With r2SCAN+rVV10, we obtain for a surface O atom (bonded to Al, and to C of the adsorbate; 0.6 Å above the adsorbate-free surface's top heavy atom) beside reacted CF2 (split into CF (on Al and O) and F (on Al)) on bare amorphous Al2O3 (coverage 0.90 per nm²) (remark: one small patch, and a learned potential made the glass; other products may be lower) a bond length O-Al of 1.89 Å and a bond length O-C (to the adsorbate) of 1.23 Å.